Calculated properties

With TASK, we obtain for Zn4SeS3Cl4 (P1) an electron band mass of 1.07 m0.
With DFT (PBEsol), we obtain for Na2LiSb (No. 216) an electron band mass of 0.26 m0.
Calculations on ordered AgI0.75Br0.25 (No. 121) with DFT-LDA yield an electron band mass of 0.15 m0.
With r2SCAN meta-GGA, we obtain for KAlSe2 (No. 122) an electron band mass of 0.28 m0.
With HISS+SOC, we obtain for ordered CaHf0.5Zr0.5O3 (No. 12) an electron band mass of 0.72 m0.
Calculations on BaMg3Te4 (No. 194) with DFT (PBEsol) yield an electron band mass of 0.31 m0.
With TASK, we obtain for Na3Ag2AuF6 (No. 12) an electron band mass of 1.49 m0.
Calculations on ordered Cd0.25Zn0.75O (No. 38) with HLE17 yield an electron band mass of 0.28 m0.